Compound, Symmetry, System, Method, Remark, Surface energy [J/m^2]
(110)-oriented Mo2Ta3 surface, No. 139, 9.1 Å film, r2SCAN+SOC, doubtful: it includes the strain energy of another functional's geometry, 2.8
(11-20)-oriented PdIr2Fe surface, No. 160, 6.7 Å film, MACE-MPA-0 (machine-learned potential), -, 2.4
(110)-oriented AlPdIrZr surface, No. 216, 6.7 Å film, DFT-PBEsol, -, 1.7
(110)-oriented Ti3Se4 surface, No. 12, 10.0 Å film, DFT-PBEsol, -, 0.9